DFT results

| Compound | Space group | Case | Method | Remark | γ_surf [J/m2] |
|---|---|---|---|---|---|
| Hg4BeSe5 | I-4 | (100) surface | r2SCAN+rVV10 | - | 0.3 |
| BiIn3S6 | P21/m | (10-1) surface | r2SCAN+rVV10 | - | 0.4 |
| RbSn3Te4(221) surface | Cmmm, No. 65 | - | r2SCAN+rVV10 | - | 0.2 |
| Cu2MgSiSe4(001) surface | I-42m, No. 121 | - | r2SCAN meta-GGA | may be polar | 1.1 |
| perovskite YTiO3(001) surface | - | - | r2SCAN meta-GGA | - | 1.4 |
| Ca3Ni4Ge4 | I-43m | (110) surface, no spin | r2SCAN meta-GGA | - | 1.2 |
| Ba7Sr8NiO16(111) surface | C2/m, No. 12 | - | r2SCAN meta-GGA | - | 0.4 |
| Zr6Sn2O(001) surface | P4/mnc, No. 128 | - | r2SCAN meta-GGA | - | 1.5 |
| perovskite SmScO3(001) surface | - | - | r2SCAN meta-GGA | - | 1.5 |
| Ba3Mn2O8(01-18) surface | R-3m, No. 166 | - | r2SCAN+rVV10 | - | 0.8 |
| La3Zn11(103) surface | Immm, No. 71 | - | r2SCAN+rVV10 | - | 1.2 |
| hexagonal OsB(10-10) surface | - | - | r2SCAN meta-GGA | - | 3.2 |
| Cd2InBi5(10-1) surface | Cm, No. 8 | - | r2SCAN+rVV10 | - | 0.5 |
| La3CuSi2 | Pnma | (102) surface | r2SCAN+rVV10 | - | 1.1 |
| UCoGa | P-62m | (10-10) surface | r2SCAN meta-GGA | - | 1.7 |
| Y5InTe4(105) surface | Immm, No. 71 | - | r2SCAN+rVV10 | - | 0.6 |
| LiCu15Cd8Si8Se24S8 | P1 | (010) surface | r2SCAN meta-GGA | - | 0.5 |
| La3CuSnS7(0001) surface | P63, No. 173 | - | r2SCAN meta-GGA | may be polar | 0.7 |
| Ba2Mg2Al15 | R-3m | (11-20) surface | r2SCAN meta-GGA | - | 0.9 |
| TmCoGe | Pnma | (201) surface | r2SCAN meta-GGA | - | 1.6 |
| HfZrN(110) surface | Pmn21, No. 31 | - | r2SCAN meta-GGA | - | 2.4 |
| DyTaN2(014) surface | Pnma, No. 62 | - | r2SCAN meta-GGA | - | 2.0 |
| Ti5Ir | Cmmm | (031) surface | r2SCAN meta-GGA | - | 2.1 |
| Y2Zr3Ge4(001) surface | Pnma, No. 62 | - | DFT-LDA | - | 1.8 |
| CsI3 | Pnma | (201) surface | r2SCAN+rVV10 | - | 0.2 |
| Na2Se2O7(110) surface | P-1, No. 2 | - | r2SCAN+rVV10 | - | 0.3 |
| Mo3Fe3C(110) surface | Fd-3m, No. 227 | - | r2SCAN meta-GGA | - | 2.8 |
| Mn4Ru3Ga2(110) surface | P-1, No. 2 | - | r2SCAN meta-GGA | - | 2.0 |
| CaAl2O4 | P21/c | (100) surface | r2SCAN meta-GGA | - | 1.4 |
| Ca4HfN4 | P-1 | (011) surface | r2SCAN meta-GGA | - | 1.2 |
| Sr2Al2O5 | Ima2 | (310) surface | r2SCAN+rVV10 | - | 1.4 |
| Ni8Si2P(11-1) surface | C2/m, No. 12 | NM calculation | r2SCAN meta-GGA | - | 2.1 |